{"formula": "unsupported 12-cation-layer Hf0.5Zr0.5O2 (110) slab cleaved from the tetragonal P42/nmc phase", "case": "Miller indices referred to a 3.6 × 3.6 × 5.2 Å cell, alternating Hf and Zr planes, clean surface", "xc": "r²SCAN+rVV10", "remark": "not checked against measurements; it may have no barrier to the lower form; only metastable", "surface stress along the cell's 5.06 Å edge (positive if tensile) [N/m]": 1.65, "surface stress perpendicular to the cell's 5.06 Å edge (positive if tensile) [N/m]": 6.06, "magnitude of the shear surface stress along the cell's 5.06 Å edge [N/m]": 0.04}